DFT results

Within vdW-DF3-opt2, TaW3S7Te in P1 (remark: doubtful) is found to have a density of states within about 0.4 eV of the Fermi energy of 0.281 states/eV per atom.
Within HSE06, a neutral bismuth antisite on the copper site (BiCu) in BaCuBi in P-6m2 (pure-element reservoirs, 24-atom supercell) (remark: doubtful: it includes the strain energy of another functional's geometry) is found to have a ΔEf of 0.44 eV.